DFT results

BaAlSiF (space group P4/nmm), (100) face, 8.4 Å film by DFT-HSE06 -> calculated lowest direct band-gap energy E_dir 0.509 eV
MnPd₆Ni (space group P4/mmm), copper incorporated on the nickel sublattice (Cu_Ni), 1 in 4 by DFT-r2SCAN (remark: doubtful) -> net spin magnetization integrated over the cell 26.78 Bohr magnetons
InGaTe2, Pb substituting for In in a sheet, 1 in 9 by PET-OMat-S (machine-learned potential) -> substitutional energy 0.81 eV
Ba₂Lu₂CuAgS₆ (space group Amm2) by DFT-HSE06 -> 50th-percentile optical transition energy 6.516 eV
Pt5Au (space group P4/mmm), (110) surface, 5.9 Å film by r2SCAN+SOC (remark: doubtful: it includes the strain energy of another functional's geometry) -> specific surface energy 1.91 J m⁻²
NaAg2Cl3 (space group I4/mmm) by DFT-PBEsol -> me* 0.29 m0
InGaAl2N4 (space group C2/m), (010) surface, 6.0 Å film by DFT-r2SCAN -> workfunction 4.78 eV
Ca₃Mg₂Ga₄ (space group C2/m) by DFT-PBEsol -> formation energy -0.38 eV/atom